Computed values

amorphous phase of In-Ga-Zn-O with 2:1:3 cation stoichiometry, O atom (bonded to 2 In and 2 Zn; 3.05 Å from the defect) at an O vacancy (charge 0; the missing O was bonded to 2 In, 1 Ga and 1 Zn; nearest metals Ga at 1.7 Å, In at 2.1 Å, In at 2.4 Å, Zn at 2.7 Å and Zn at 2.9 Å) / DFT (r2SCAN) (remark: such values missed their lab check; a learned potential made the glass; it may ionize in a larger cell; the sign means little, as η is near 1) / ¹⁷O QCC (C_Q): -3.21 MHz / EFG asymmetry parameter η: 0.91
SiN(C(CH3)(NCH3))(CH3) on Ru(0001) / optB88-vdW//rev-vdW-DF2 (remark: the same calculation in rev-vdW-DF2 missed its lab check) / formation energy w.r.t. CH4(g) + NH3(g) + SiH4(g) + H2(g): 1.58 eV
reaction Al(N(CH3)2)2(Cp)* → Al(N(CH3)2)2* + (Cp)* on Al-terminated θ-CuAl2(001) / RPBE//rev-vdW-DF2 / activation barrier relative to the adsorbed reactant: 0.77 eV / apparent activation barrier, referenced to the gas-phase reactant: -0.22 eV
atomic Cl adlayer on Si-terminated HfSi(210) (b < c < a), 1.07 nm² surface supercell / optB88-vdW//rev-vdW-DF2 (remark: not checked against measurements; at best metastable in rev-vdW-DF2) / mean reaction energy per adsorbate for forming the adlayer from Cl2(g), at 11.2 nm⁻²: -1.84 eV / mean reaction energy per adsorbate for forming the adlayer from Cl2(g), at 12.2 nm⁻²: -1.70 eV
gas-phase dissociation MoCp2H⁺ → MoCpH⁺ + Cp / ωB97M-V//ωB97X-D3(BJ) (remark: not checked against measurements) / ΔE_diss(0 K): 5.23 eV
gas-phase reaction Ta(CH2SiMe3)Cl4 → TaCl4 + CH2SiMe3 / ωB97M-V//PBE0-D3(BJ) / bond dissociation enthalpy at 298 K: 242.2 kJ mol⁻¹ / Gibbs free energy of reaction at 298 K and 1 bar: 178 kJ mol⁻¹ / Gibbs free energy of reaction at 500 K and 1 bar: 133 kJ mol⁻¹ / Gibbs free energy of reaction at 700 K and 1 bar: 89 kJ mol⁻¹
amorphous Zr2Al2O7, reaction Al-O + HF → Al-F + H-O of one molecule with one Al-O bond, at one 1.74 Å bond picked for a low transition state, with the attacked Al bonded to 4 O, and the leaving O to 2 Al and 1 Zr at angles of 115° and 129° to the bond / r2SCAN+rVV10 (remark: this method missed its lab check on reaction energies; a learned potential made the glass; other bonds change too; the search is unsure in glasses with a metal; the molecule splits at another bond first; the attacked bond doesn't fully break) / reaction Gibbs energy at 25 °C and 1 bar partial pressure of each gas: -0.42 eV / reaction Gibbs energy at 400 °C and 1 bar partial pressure of each gas: 0.17 eV / reaction Gibbs energy at 900 °C and 1 bar partial pressure of each gas: 0.94 eV
gaseous Ru(NH2), name: amidoruthenium / ωB97M-V//ωB97X-D3(BJ) (remark: not checked against measurements; a ground state's spin is unsure; spin-contaminated) / adiabatic EA: 0.73 eV / VDE (anion): 0.76 eV
Cr on free-standing graphene with an O_4 divacancy (O substituting rim carbons) / HSE06+rVV10 on r2SCAN+rVV10 geometries (remark: the same calculation in r2SCAN+rVV10 missed its lab check; may not be converged) / energy at the top of the pass-through barrier, relative to the atom far from the sheet: -0.43 eV / saddle-point energy for permeation through the sheet, relative to an adatom on the pristine sheet: -0.18 eV
a-InGaZnO4 obtained at a quenching rate of 270 K ps⁻¹, Ga atom (bonded to 4 O; 3.81 Å from the defect) at an O vacancy holding one H (charge +1; as H on metal; the missing O was bonded to 2 In and 2 Ga; nearest metals Ga at 1.8 Å, In at 2.1 Å, Ga at 2.3 Å, In at 2.5 Å and In at 3.6 Å) / DFT (r2SCAN) (remark: not checked against measurements; a learned potential made the glass; without the cell's charged background, about 0.2 eV higher per unit of positive charge; with the core hole its sign may differ) / initial-state Ga 1s core-level shift (CLS) from the mean Ga binding energy in the defect-free film: 0.17 eV / initial-state contribution to the Ga 1s binding energy shift, referenced to the same atom with no defect present: 0.02 eV
atomic O adsorbed on Ir(211) precovered with 7.7 O per nm², 1.82 nm² cell / rev-vdW-DF2 / smallest bond length between O of the adsorbate and Ir of the surface: 2.02 angstrom
amorphous Al2O3 on amorphous InGaZnO4, Al atom (bonded to 4 O at 1.76 to 1.81 Å; 3.1 Å from the defect's centre; 1.2 Å into the amorphous Al2O3 from the interface) at an O vacancy (charge 0; 2.0 Å into the amorphous Al2O3 from the interface) in a stack / PBEsol ΔSCF on HSE06 geometries (remark: atoms' shifts narrowly missed their lab check; one small model of the interface; includes a wider rearrangement of the stack; the frozen core made Al's shifts 12% off in test molecules) / core-hole screening contribution to the Al 2p shift with respect to the same atom in the absence of the defect: -0.03 eV